Simulation summary

HSE predicts that β-dimagnesium silicide has a calculated minimum direct band gap of 2.57 eV. When Mg2Si (Fm-3m) is measured, the smallest direct gap is 2.17 eV.

r²SCAN predicts that CuAu-I-type MnPd has a net magnetization of 0.00 Bohr magnetons per atom.

r²SCAN+rVV10 predicts that orthorhombic Mg₂HgTe₃ in Imm2 has a formation energy of -0.73 eV per atom.

r²SCAN gives cubic OsAl in Pm3̄m a volume per atom of 13.5 Å³ per atom.